SrCaZn2Te2O10 in C2
functional: GGA-PBEsol
remark: doubtful: the cell and its end members may not have kept one structure
energy of mixing from CaZnTeO5 and SrZnTeO5 in the C2/c structure: -0.403 meV/atom